DFT results

Within PBEsol+D3(BJ), C$_{3}$H$_{6}$N$_{2}$S [P2$_{1}$/c] (remark: doubtful: the cells may differ in a second way, such as a distortion that only some of them made, so their differences needn't come from the stated change) is found to have a calculated electronic band gap of 3.50 eV.

Within r²SCAN, Cs2ZnGeSe4 [P4/nbm] is found to have a formation energy from the elements of -0.94 eV per atom.

Within GGA-PBEsol, CePt2Zn3 [P6/mmm] is found to have a formation energy from the elements of -0.64 eV per atom.

Within rev-vdW-DF2, SeOI$_{2}$ [P2$_{1}$/m] (same cell size and shape as SOI$_{2}$) is found to have a ⟨d$_{NN}$⟩ of 2.233 Å and a d$_{avg}$ (Se site to first-shell neighbours) of 1.648 Å.